First-principles data

Q: What does PBEsol give for Ni4Mo5 (space group I4/mmm) (+2% uniaxial strain along [110])?
A: The volume is 13.1 Å³/atom.

Task: estimate the PBEsol result for NiV7 (space group Im-3m).
Answer: density of states within about 0.2 eV of the Fermi level 1.215 states/eV per atom, shear modulus (Hill average) 53.02 GPa, Young's modulus (Hill average) 146.4 GPa, elastic constant C11 324.1 GPa, elastic constant C12 145.2 GPa and elastic constant C44 36.84 GPa

Q: What does MS-PBEl give for Co4Sc5Sb (space group P4/mmm) (spins alternating (110) planes)?
A: The density of states within about 0.4 eV of the Fermi level is 0.545 states/eV per atom and the largest spin moment on one atom is 0.714 μB.

Task: estimate the PBEsol result for MgCd4Zn2Te7 (space group Imm2) (-2% uniaxial strain along [100]).
Answer: electron effective mass 0.08 m_e